DFT results

Crystal & Case & Functional & Remark & Segregation energy E$_{seg}$ relative to the centre of the film (negative if favourable) [eV per Gd] \\
\hline
freestanding (-111)-oriented monoclinic Hf$_{0.5}$Zr$_{0.5}$O$_2$ (P21/c) thin film with a thickness of 6 cation layers & Hf and Zr in alternate planes, bare, doped with 2 Gd for Hf and 1 O vacancy per 44 Å² cell, dopants in the second cation layer & PBEsol on r2SCAN+rVV10 geometries & the same calculation in r2SCAN+rVV10 missed its lab check; includes a move of the O vacancy to the surface & -0.508 \\